B2 ZnY in Pm-3m
functional: rev-vdW-DF2
calculated E_gap: 0.00 eV
observed: band gap = 0 eV (a metal, no gap)

CsRb7Te4 in Pm
functional: PBEsol
average ε∞: 4.134
polarization-averaged long-wavelength refractive index: 2.033

Sr3PbO4 in Amm2, +4.5% biaxial strain in the (100) plane
functional: HISS
calculated E_gap: 3.19 eV

chalcopyrite silver gallium selenide, at 6 GPa
functional: B3PW91
calculated E_gap: 1.89 eV
observed: AgGaSe2 (chalcopyrite, I-42d) at ambient pressure: band gap = 1.8 eV (298 K, direct)

MoTiS4 in R3m
functional: GFN1-xTB (tight binding)
remark: doubtful: it relaxed to a cell whose proportions differ from the given one's by over 8%
V/N: 17.5 Å³/atom

BaTiO3 in Amm2
functional: AM05+U
calculated minimum direct band gap: 3.136 eV
observed: BaTiO3 (P4mm): smallest direct gap = 3.05 eV (298 K, optical absorption)

ordered In0.2Al0.8As0.8Sb0.2 in Imm2
functional: PET-OMAD-S (machine-learned potential)
ΘD (elastic): 304.6 K

AcNaSbH in P-6m2, under uniaxial strain of +2% in the [0001] direction
functional: r2SCAN
lowest q = 0 optical phonon frequency ν_opt (minus sign if imaginary): 60.26 cm⁻¹